Computed values

## ordered BaZn₀.₅Cd₀.₅ (space group Imm2)
r2SCAN results
density: 5.471 g/cm^3
average nearest-neighbour interatomic distance: 3.158 Å
⟨d⟩ from the Cd site to its 2 NNs: 2.723 Å

## CdInLi₂ (space group F4̄3m)
r2SCAN results
density: 5.285 g/cm^3
average nearest-neighbour interatomic distance: 2.908 Å
a-axis lattice constant: 6.717 Å
⟨d⟩ from the Cd site to its 8 NNs: 2.908 Å

## AlBN₂ (space group P6̄m2)
r2SCAN+rVV10 results
density: 2.236 g/cm^3
average nearest-neighbour interatomic distance: 1.651 Å
a-axis lattice constant: 2.860 Å
⟨d⟩ from the Al site to its 3 NNs: 1.651 Å

## ReSTe (space group P6₃mc)
r2SCAN+D3(BJ) results
density: 9.277 g/cm^3
average nearest-neighbour interatomic distance: 2.494 Å
a-axis lattice constant: 3.278 Å
unit cell dimension c: 13.31 Å
⟨d⟩ from the Re site to its 6 NNs: 2.562 Å

## Au₂CaLaPb₂ (space group P3̄m1)
r2SCAN results
density: 10.41 g/cm^3
average nearest-neighbour interatomic distance: 2.985 Å
a-axis lattice constant: 4.851 Å
unit cell dimension c: 7.725 Å
⟨d⟩ from the Au site to its 3 NNs: 2.816 Å

## In4BPAs4 (space group Imm2)
r2SCAN results
density: 5.428 g/cm^3
average nearest-neighbour interatomic distance: 2.406 Å
a-axis lattice constant: 4.070 Å
b-axis length: 20.71 Å
unit cell dimension c: 5.812 Å
⟨d⟩ from the B site to its 4 NNs: 2.195 Å

## MgSe2 (space group C2/c)
PBEsol results
density: 4.179 g/cm^3
average nearest-neighbour interatomic distance: 2.502 Å
a-axis lattice constant: 9.987 Å
b-axis length: 4.046 Å
unit cell dimension c: 7.380 Å
conventional unit cell angle β: 103.7 degrees

## SSe₆Sn₄Te (space group P3m1)
r2SCAN+D3(BJ) results
density: 5.766 g/cm^3
average nearest-neighbour interatomic distance: 2.715 Å
a-axis lattice constant: 3.833 Å
unit cell dimension c: 25.08 Å
⟨d⟩ from the Sn site to its 6 NNs: 2.726 Å

## CoPd₃Pt₃ (space group R3m)
r2SCAN results
density: 15.64 g/cm^3
average nearest-neighbour interatomic distance: 2.681 Å
a-axis lattice constant: 2.737 Å
unit cell dimension c: 47.32 Å
⟨d⟩ from the Pt site to its 12 NNs: 2.743 Å

## Al2O (space group I41/amd)
r2SCAN results
density: 3.108 g/cm^3
average nearest-neighbour interatomic distance: 1.832 Å
a-axis lattice constant: 4.873 Å
unit cell dimension c: 6.296 Å
⟨d⟩ from the Al site to its 3 NNs: 2.244 Å

## AsIn₆S₄ (space group Cmcm)
PBEsol results
density: 5.433 g/cm^3
average nearest-neighbour interatomic distance: 2.624 Å
a-axis lattice constant: 4.043 Å
b-axis length: 15.12 Å
unit cell dimension c: 17.84 Å
d_avg (In site to first-shell neighbours): 2.891 Å

## Ba₃Co₂O₉Sc (space group P3̄m1)
r2SCAN results
density: 6.276 g/cm^3
average nearest-neighbour interatomic distance: 2.105 Å
a-axis lattice constant: 5.635 Å
unit cell dimension c: 6.914 Å
⟨d⟩ from the Co site to its 6 NNs: 1.941 Å

## Cu2CdTiSe4 (space group Amm2)
r2SCAN results
density: 5.325 g/cm^3
average nearest-neighbour interatomic distance: 2.410 Å

## Ba₂F₂HgSe₂ (space group P4̄m2)
r2SCAN results
density: 6.341 g/cm^3
average nearest-neighbour interatomic distance: 2.676 Å
a-axis lattice constant: 4.338 Å
⟨d⟩ from the Hg site to its 4 NNs: 2.718 Å

## Co₄Ge₄Nb₃ (space group Immm)
r2SCAN results
density: 8.836 g/cm^3
average nearest-neighbour interatomic distance: 2.420 Å
a-axis lattice constant: 3.762 Å
b-axis length: 6.470 Å
unit cell dimension c: 12.43 Å
d_avg (Nb site to first-shell neighbours): 2.748 Å

## F₅LuMg (space group C2/c)
r2SCAN results
density: 5.135 g/cm^3
average nearest-neighbour interatomic distance: 1.984 Å
a-axis lattice constant: 8.818 Å
b-axis length: 6.449 Å
unit cell dimension c: 7.350 Å
conventional unit cell angle β: 114.4 degrees